DFT results

PBEsol predicts that a sheet of aluminum trichloride (+2% biaxial strain in its plane) has an EA of 2.41 eV.

SevenNet-l3i5+D3(BJ) (machine-learned potential) predicts that SnSi4C5 (space group R3m) has a Hill-averaged shear modulus G_H of 113.1 GPa, a VRH-averaged elastic modulus E of 289.2 GPa, an elastic modulus C11 of 388.6 GPa, an elastic modulus C12 of 168.6 GPa, an elastic modulus C13 of 102.6 GPa and an elastic modulus C33 of 432.9 GPa.

r2SCAN predicts that InNa3Se2 (space group Pmmm) (at 2 GPa) (remark: doubtful: the k-mesh, or the interpolation on it, may be too coarse) has a unit cell dimension b of 5.301 Å, a calculated density of 3.289 g/cc, a mean nearest-neighbour distance of 2.704 Å, a shortest Se–X distance (X in the first shell) of 2.650 Å and a volume change of -8.643 %.

PBE0 predicts that InGaP2 (space group P3m1) has a theoretical minimum vertical band gap of 2.241 eV. In experiments on Ga0.5In0.5P (alloy, F-43m), the band gap is 1.9 eV (298 K, direct, random alloy (disordered Ga/In)).